formula & system & theory & remark & result \\
\hline
gaseous Zn(OEt)2 & name: diethoxozinc & G0W0@ωB97X-D3(BJ)//ωB97X-D3(BJ) & not checked against measurements & binding energy of occupied level 8 counted down from the HOMO, degenerate levels counted once 15.2 eV; binding energy of occupied level 9 counted down from the HOMO, degenerate levels counted once 15.4 eV; binding energy of occupied level 10 counted down from the HOMO, degenerate levels counted once 16.0 eV; binding energy of occupied level 11 counted down from the HOMO, degenerate levels counted once 16.1 eV; binding energy of occupied level 12 counted down from the HOMO, degenerate levels counted once 17.6 eV; binding energy of occupied level 13 counted down from the HOMO, degenerate levels counted once 17.6 eV \\
gaseous Ga(OMe) & name: methoxogallium & G0W0@ωB97X-D3(BJ)//ωB97X-D3(BJ) & not checked against measurements & binding energy of occupied level 8 counted down from the HOMO, degenerate levels counted once 30.0 eV \\
gaseous In(OAc)3 & name: tris(acetato)indium & G0W0@ωB97X-D3(BJ)//ωB97X-D3(BJ) & not checked against measurements & binding energy of occupied level 8 counted down from the HOMO, degenerate levels counted once 16.1 eV; binding energy of occupied level 9 counted down from the HOMO, degenerate levels counted once 16.3 eV; binding energy of occupied level 10 counted down from the HOMO, degenerate levels counted once 16.8 eV; binding energy of occupied level 11 counted down from the HOMO, degenerate levels counted once 18.5 eV; binding energy of occupied level 12 counted down from the HOMO, degenerate levels counted once 18.9 eV; binding energy of occupied level 13 counted down from the HOMO, degenerate levels counted once 24.3 eV \\
gaseous SnCl3(OSiH3) & name: trichloro(siloxo)tin & G0W0@ωB97X-D3(BJ)//ωB97X-D3(BJ) & not checked against measurements & binding energy of occupied level 8 counted down from the HOMO, degenerate levels counted once 17.3 eV; binding energy of occupied level 9 counted down from the HOMO, degenerate levels counted once 18.9 eV; binding energy of occupied level 10 counted down from the HOMO, degenerate levels counted once 25.5 eV; binding energy of occupied level 11 counted down from the HOMO, degenerate levels counted once 26.1 eV; binding energy of occupied level 12 counted down from the HOMO, degenerate levels counted once 30.5 eV \\